Calculated properties

a-Al2O3 with F coverage of 7.2 nm⁻², surface Al atom (bonded to 3 O and F, and to Cl of the adsorbate; 3.0 Å below the adsorbate-free surface's top heavy atom) beside reacted HfCl4 (split into Cl3Hf (on F and O) and Cl (on Al)), surface coverage 0.90 nm⁻²; HSE06 ΔSCF on r2SCAN+rVV10 geometries (remark: its lab check passed, but had no case like this; one small patch, and a learned potential made the glass; the surface is metastable, as it has a lower form; other products may be lower); Al 2p3/2 BE shift from the substrate signal -0.16 eV
RuAl(110) (clean surface), surface Al atom (bonded to 6 Ru and 4 Al, and to Cl of the adsorbate; level with the adsorbate-free surface's top heavy atom) beside reacted SiH3Cl (split into SiH (on Ru), 2 × H (on Ru) and Cl (on Al and Ru)), surface coverage 1.00 nm⁻²; PBEsol ΔSCF on r2SCAN+rVV10 geometries (remark: its lab check passed, but had no case like this; other products may be lower); Al 2p3/2 BE shift from the substrate signal 0.97 eV
bare AlN(10-10), surface Al atom (bonded to 3 N, and to N of the adsorbate; 0.1 Å below the adsorbate-free surface's top heavy atom) beside intact adsorbed N2, coverage 1.08 per nm²; HSE06 ΔSCF on r2SCAN+rVV10 geometries (remark: its lab check passed, but had no case like this); Al 2p3/2 BE shift from the substrate signal 0.91 eV
α-cristobalite SiO2(101) with a surface Si–CH3 density of 4.9 nm⁻², Al atom (bonded to 2 C and Cl, and to O of the surface) of intact adsorbed AlMe2Cl, surface coverage 0.61 nm⁻²; r2SCAN ΔSCF on r2SCAN+rVV10 geometries (remark: not checked against measurements); Al 2p3/2 BE shift from the vapor-phase Me2AlCl value for Al with bonds to 2 C and Cl -2.01 eV; initial-state part of the Al 2p3/2 shift (relative to Al bonded to 2 C and Cl in gaseous AlMe2Cl) -1.04 eV; final-state (screening) part of the Al 2p3/2 shift (relative to Al bonded to 2 C and Cl in gaseous AlMe2Cl) -0.97 eV